Calculated properties

Within r2SCAN meta-GGA, V₂SiO₄ (Fddd, no. 70) is found to have a cell volume per atom of 10.7 Å^3/atom.
SrMgAsF (P4/nmm, no. 129) was studied in HSE06 hybrid DFT, where its calculated band gap equals 2.15 eV.
Cu₂Mg₂O₃ (P4̄m2, no. 115) was studied in r2SCAN meta-GGA, where its E_form equals -1.88 eV per atom.
The (103) facet of Li₂MnGe (I4/mmm, no. 139) was studied in r2SCAN meta-GGA, where its electron work function equals 3.02 eV.
Within r2SCAN+rVV10, the (001) facet of MnAlO₃(OH) (Pm, no. 6) (remark: may be polar) is found to have a γ_surf of 1.58 J/m^2.
Cr₄MnAl₂ (I4/mmm, no. 139) (j: 0.2, double counting: fixed, bands: r2scan, kelvin: 600) was studied in r2SCAN+DMFT at 600 K with J = 0.2 eV and a fixed double counting, paramagnetic, where its calculated paramagnetic-phase band gap from dynamical mean-field theory equals 0.0 eV, its DMFT mass renormalization equals 1.29, its DMFT-calculated electronic heat capacity coefficient per f.u. equals 31.9 mJ/(mol K²), its largest long-lived local moment along one axis in paramagnetic DMFT equals 0.30 Bohr magnetons and its max. local √⟨m_z²⟩ (DMFT) equals 1.74 Bohr magnetons.
Within r2SCAN meta-GGA, tantalum dinitride (Cmcm, no. 63) is found to have a cell volume per atom of 13.9 Å^3/atom.
Within r2SCAN meta-GGA, Ag₂AlO(BO₃) (P3̄, no. 147) is found to have a calculated Eg (direct) of 1.75 eV.
V₂MoS₆ (P6₃/mmc, no. 194) was studied in r2SCAN+rVV10 (remark: the magnetic order is undecided), where its largest local moment equals 0.90 Bohr magnetons, its spontaneous magnetization equals 0.00 T, its absolute value of the spin polarization at EF equals 0.00 % and its lowest energy among non-FM spin configurations, referenced to FM equals -1 meV per magnetic atom.
Within r2SCAN meta-GGA, MnCu₂ (Pmma, no. 51) is found to have a largest local moment of 3.68 Bohr magnetons, a spontaneous magnetization of 0.00 T, an absolute value of the spin polarization at EF of 0.00 % and a lowest energy among non-FM spin configurations, referenced to FM of -277 meV per magnetic atom.
Within r2SCAN meta-GGA, Cs5Ca10Br2Cl2F21 (C2/m) is found to have a density ρ of 3.79 g cm⁻³, an energy relative to competing phases of 33 meV/atom and an atomization energy per atom of 4.93 eV per atom.
ZnCo₃Sb₄O₁₄ (P6₃, no. 173) was studied in r2SCAN+U (remark: the magnetic order is undecided), where its largest local moment equals 2.49 Bohr magnetons, its spontaneous magnetization equals 0.00 T and its lowest energy among non-FM spin configurations, referenced to FM equals -7 meV per magnetic atom.
Within r2SCAN+rVV10, MgHg₂CoTe₄ (I4̄2m, no. 121) is found to have a rigidity modulus of 14 GPa and an elastic modulus of 39 GPa.
Within r2SCAN+U, Ca2TiF6 (P-31m) is found to have a calculated band gap of 1.70 eV.
BaZr3O4N2 (C2/m) was studied in r2SCAN meta-GGA, where its E_form equals -2.81 eV per atom.
Within HSE06 hybrid DFT, CuAlTeS (Cc, no. 9) is found to have a calculated Eg (direct) of 2.49 eV and a calculated E_gap with SO coupling of 2.43 eV.
Within r2SCAN meta-GGA, the (100) facet of PtTcO₄ (I4₁md, no. 109) is found to have an electron work function of 5.96 eV.
In2GeSe4 (C2/m) was studied in HSE06 hybrid DFT, where its calculated Eg (direct) equals 0.93 eV.
Within r2SCAN+rVV10, CoSb2Te5 (P-3m1) is found to have an E_form of -0.02 eV per atom.
MnGa2S4 (Pna21) was studied in r2SCAN meta-GGA, where its magnetic moment equals 0.00 μ_B/atom.
Within r2SCAN meta-GGA, Zr2VMn3 (P63/mmc) is found to have a bulk modulus of 77 GPa.
Ba₂V₄As₃Te (P4/mmm, no. 123) was studied in r2SCAN meta-GGA, where its E_form equals -0.85 eV per atom.
Within r2SCAN meta-GGA, TlCuMoSe₂S₂ (C2, no. 5) is found to have a density ρ of 5.13 g cm⁻³, an energy relative to competing phases of 79 meV/atom and an atomization energy per atom of 3.74 eV per atom.
Within the RPA on the spins' coupling (on r2SCAN+U's orbitals), ZnFeOCl₃ (P2₁, no. 4) is found to have a RPA energy difference ΔE = E(AFM) − E(FM) of -193 meV per magnetic atom.